Calculated properties

According to r2SCAN meta-GGA, NiSnSb (space group #31) has a cell volume per atom of 20.8 Å³ per atom. At the DFT (PBEsol) level, Ru5GeSi4 (space group #123) shows a phonon-limited basal-plane resistivity at 300 K of 4.775 μΩ·cm, an e-ph resistivity at 300 K (I ∥ c) of 5.526 μΩ·cm, a λ of 0.157 and an electron mean free path at 300 K of 36.45 nm.